PBE0-D3(BJ) on r2SCAN+rVV10 geometries predicts that the reaction Si-O + HCl → Si-Cl + H-O of one molecule with one Si-O bond in regular-density glassy SiO₂ (structure created by bond switching) (average of 3 typical bonds) (remark: barely checked against measurements; the glass is a bond-switching model; probably about 0.2 eV too low, to judge by coupled cluster on molecules; at some sites the attacked bond doesn't fully break) has a transition-state energy (relative to the free gas and the empty glass) of 1.83 eV and an activation barrier (from the molecule's lowest state beside the bond) of 1.82 eV.